Crystal; Symmetry; System; Method; Density of electronic states g(E) within roughly 0.2 eV on either side of the Fermi level [states/eV per atom]
TiAg; P4/nmm, No. 129; -; optB86b-vdW; 0.474
HfZrWN3; Imm2; (010) surface, 6.7 Å film; LDA; 0.500
HfTa2C3(10-10) surface; P-3m1, No. 164; 11.0 Å slab; PBEsol; 0.288
TaCo2Al(110) surface; P4/mmm, No. 123; 5.9 Å slab; r2SCAN; 0.743